Relaxed structures from a DFT study of the gas-phase abstraction Ga(C2H5)3 + F → Ga(CH3CH)(C2H5)2 + HF

They can include metastable forms and fragments. Learned potentials proposed many of the starting structures.

The reactants' complex (6 C, 1 F, 1 Ga and 15 H atoms, doublet), relaxed in ωB97X-D3(BJ):
23
pbc="F F F"
Ga -0.314 0.187 1.113
C 0.532 -1.581 0.906
H 1.561 -1.515 1.294
H -0.003 -2.259 1.595
C 0.513 -2.158 -0.514
H 1.076 -1.525 -1.221
H 0.962 -3.164 -0.559
H -0.512 -2.242 -0.909
C -2.068 0.861 0.521
H -2.008 1.959 0.446
H -2.779 0.661 1.342
C -2.578 0.247 -0.787
H -3.561 0.652 -1.083
H -2.69 -0.846 -0.706
H -1.888 0.435 -1.627
C 1.073 1.425 -0.517
H 0.608 2.367 -0.204
H 0.649 0.949 -1.408
C 2.479 1.147 -0.114
H 2.632 1.349 0.957
H 2.775 0.111 -0.333
H 3.168 1.813 -0.672
F 0.373 1.128 2.481
